Simulation summary

In-Ga-O in the amorphous phase (In:Ga at. ratio 1:2), O atom (neighbours Ga at 1.78 Å (which has 4 O), In at 2.11 Å (5 O), In at 2.15 Å (6 O); 2.78 Å from the defect) at an O vacancy holding one H (charge +1; as H on metal; the missing O was bonded to 3 Ga; nearest metals Ga at 1.6 Å, Ga at 2.8 Å, Ga at 2.9 Å, In at 3.1 Å and Ga at 3.5 Å) by r2SCAN ΔSCF (remark: not checked against measurements; a learned potential made the glass; without the cell's charged background, about 0.2 eV higher per unit of positive charge) => O 1s core-level binding energy shift relative to the O average in the defect-free film -0.63 eV
reaction SiCl₃N(C(CH₃)(NCH₃))(CH₃)* → SiCl₂N(C(CH₃)(NCH₃))(CH₃)* + Cl* on Ni/Si-terminated NiSi(010) (axes b < a < c) by optB88-vdW//rev-vdW-DF2 (remark: the same calculation in rev-vdW-DF2 missed its lab check; the saddle is mainly another motion than the bond's breaking) => transition-state level on the energy profile, with the gas-phase reactant as zero -1.18 eV
HfAl in Cmcm, interstitial N next to a vacancy of Al, in a hole beside the vacant site by DFT (r2SCAN) => relaxation volume in a 192-site supercell -2.2 Å^3, d_min(defect–Al) 2.08 angstrom, separation between the N defect and the vacancy center 2.09 angstrom
sapphire (aluminium oxide), C_Al-V_Al associate, charge +2, spin 2, about C1 symmetry, nucleus: Al with 6 O at 1.83 to 2.01 Å, 1.86 Å from the atom with the most spin by hybrid DFT (HSE06) (remark: the ground state is unsure) => e²qQ/h of ²⁷Al -2.84 MHz, EFG asymmetry parameter η 0.69, site spin magnetisation (Voronoi-cell integration) -0.008 electrons, atomic s spin population ρs (PAW sphere) -0.003 electrons, local p-channel spin population (PAW-sphere projection) -0.005 electrons, atomic d spin population ρd (PAW sphere) -0.001 electrons
O vacancy with added H near the amorphous HfO₂/amorphous Al₂O₃ interface, 0.9 Å from interface 1 on the amorphous Al₂O₃ side by DFT (r2SCAN) (remark: one site in one model; a metastable level in HSE06; the glass itself may hold the carrier; the same calculation in HSE06 missed its lab check) => Et − Ev (+1/0), a-HfO₂ 4.20 eV
Si(001) with an overlayer of Al₂O₃, Si atom (bonded to 1 H at 1.67 Å and 4 Si at 2.35 to 2.53 Å; bonded to the added H; 8.4 Å into the Si from the interface) at interstitial H (charge -1; 7.4 Å into the Si from the interface) in a stack by r2SCAN ΔSCF on HSE06 geometries (remark: atoms' shifts narrowly missed their lab check; one small model of the interface; the frozen core made Si's shifts 12% too large in test molecules) => Si 2p core-level shift relative to the same atom in the defect-free structure -0.48 eV
otherwise clean (110)-oriented GaAs surface, reaction H* + H* → H2(g) (recombinative desorption) at two bonded surface atoms (Ga-H and P-H), slab model with a 1.35 nm² lateral cell by r2SCAN+rVV10 (remark: not checked against measurements) => ΔE to the non-interacting products (reaction energy) 0.51 eV, ΔE_rxn (adsorbed products, before desorption) 0.42 eV, desorption energy E_des (gaseous product) 0.08 eV
bixbyite yttrium(III) oxide, Oᵢ, net magnetization 1 μB (q = +1), 0 μB (q = 0) by DFT (r2SCAN) => mass-weighted atomic displacement between the relaxed +1 and 0 charge states 4.01 amu^½ Å, maximum atomic displacement between charge states +1 and 0 0.55 angstrom
ZB indium monophosphide, Be_In-N_P associate, charge +2, Cs symmetry, local vibrational mode: the 6th highest of 9 found about its light atoms, in a phonon gap by DFT (r2SCAN) => fractional contribution to the mode kinetic energy from a P neighbour 1.62 Å away from the N of the defect 0.03
Hf(NMe2)4 adsorbed on AlN(10-10), with one OH on each top Al and one H on each top N, coverage 1.08 per nm², reacted: split into HfC6H18N3 (on O) and C2H7N (with H from the surface, unbound), 1 Hf-N bond opened by RPBE-D3//r2SCAN+rVV10 (remark: not checked against measurements; the surface is metastable, as it has a lower form; other products may be lower) => reactive chemisorption energy, gas-phase reference (negative = exothermic) -2.22 eV
amorphous InGaZnO_x (In/Ga/Zn molar ratio 3/1/1), Ga atom (neighbours O at 1.82, 1.82 and 1.91 Å; H at 1.56 Å; nearest metal In at 3.01 Å; 1.56 Å from the defect) at an O vacancy holding one H (charge +1; as H on metal; the missing O was bonded to 2 In, 1 Ga and 1 Zn; nearest metals Ga at 1.7 Å, In at 2.2 Å, In at 2.3 Å, Zn at 2.7 Å and Ga at 3.2 Å) by LAK on r2SCAN geometries (remark: such values missed their lab check; a learned potential made the glass; includes a lasting rearrangement of the glass) => nuclear quadrupole coupling constant C_Q of ⁷¹Ga 23.8 MHz, EFG asymmetry parameter η 0.46
gaseous Ti(NEt2)4⁻, doublet, anion of: tetrakis(diethylamido)titanium by ωB97X-D3(BJ) => distance from the Ti centre to the nearest ligand N atom 1.998 angstrom, longest Ti–N distance from the central atom to a ligand 2.012 angstrom, minimum N-Ti-N angle 104 °, largest angle subtended at Ti by two N atoms 116 °